First-principles data

[PET-MAD-S 1.6 (machine-learned potential)] WGeSi2O8 (C2/m): isotropic shear modulus μ (Hill approximation) = 146.7 GPa, Young's modulus (Voigt–Reuss–Hill average) = 369.8 GPa
[MACE-MPA-0 (machine-learned potential)] MgCdZn2O4 (Pmm2): isotropic shear modulus μ (Hill approximation) = 33.92 GPa, Young's modulus (Voigt–Reuss–Hill average) = 92.15 GPa, Poisson's ratio ν_H in the Hill approximation = 0.358, longitudinal acoustic velocity (polycrystalline average) = 5.459 km/s, aggregate shear-wave velocity V_S = 2.564 km/s, θ_D^el = 362.3 K
[PET-OMat-S+D3(BJ) (machine-learned potential)] metacinnabar (HgS), on the lattice of CdS: isotropic shear modulus μ (Hill approximation) = 15.12 GPa, Young's modulus (Voigt–Reuss–Hill average) = 41.86 GPa, elastic tensor component C11 = 70.86 GPa, elastic tensor component C12 = 55.16 GPa, elastic tensor component C44 = 23.40 GPa, Poisson's ratio ν_H in the Hill approximation = 0.385 [experiment: unstrained HgS (cubic, F-43m): C11 81.3 GPa, C44 26.4 GPa; unstrained HgS (β, F-43m): C12 62.2 GPa (300 K)]
[GFN1-xTB (tight binding)] cubic VC: isotropic shear modulus μ (Hill approximation) = 114.0 GPa, Young's modulus (Voigt–Reuss–Hill average) = 290.3 GPa, elastic tensor component C11 = 404.7 GPa, elastic tensor component C12 = 117.2 GPa, elastic tensor component C44 = 97.64 GPa, Poisson's ratio ν_H in the Hill approximation = 0.273 [experiment: shear modulus 163 GPa (polycrystal, 298 K), Young's modulus 422 GPa, Poisson's ratio 0.22 (298 K)]
[MACE-MPA-0 (machine-learned potential)] cubic CsGeBr3: isotropic shear modulus μ (Hill approximation) = 13.56 GPa, Young's modulus (Voigt–Reuss–Hill average) = 33.95 GPa, elastic tensor component C11 = 49.74 GPa, elastic tensor component C12 = 9.33 GPa, elastic tensor component C44 = 10.33 GPa, Poisson's ratio ν_H in the Hill approximation = 0.252
[MACE-MPA-0 (machine-learned potential)] Zn6Te5S (P31m): isotropic shear modulus μ (Hill approximation) = 21.39 GPa, Young's modulus (Voigt–Reuss–Hill average) = 55.76 GPa, elastic tensor component C11 = 77.27 GPa, elastic tensor component C12 = 37.03 GPa, elastic tensor component C13 = 25.85 GPa, elastic tensor component C33 = 94.00 GPa
[PBE] PbSnO3 (Pm-3m), at 20 GPa: isotropic shear modulus μ (Hill approximation) = 107.3 GPa, Young's modulus (Voigt–Reuss–Hill average) = 279.6 GPa, elastic tensor component C11 = 419.9 GPa, elastic tensor component C12 = 144.6 GPa, elastic tensor component C44 = 90.77 GPa
[MACE-MPA-0+D3(BJ) (machine-learned potential)] MgZnSi2O6 (R3): isotropic shear modulus μ (Hill approximation) = 99.48 GPa, Young's modulus (Voigt–Reuss–Hill average) = 255.4 GPa, elastic tensor component C11 = 415.4 GPa, elastic tensor component C12 = 151.1 GPa, elastic tensor component C13 = 87.14 GPa, elastic tensor component C33 = 321.0 GPa